First-principles data

Crystal & Case & Method & Nearest Al neighbor distance of the Ag solute [Å] & Nearest Cu neighbor distance of the Ag solute [Å] & Ag solute charge from Bader analysis [e] & V$_{Vor}$(Ag solute) [Å³] \\
\hline
Ag substituting for Al at the Σ5 (310)[001] symmetric tilt grain boundary in θ-CuAl$_{2}$ & most stable site, one solute atom per 0.91 nm² & DFT (r2SCAN) & 2.65 & 2.95 & -0.71 & 17.4 \\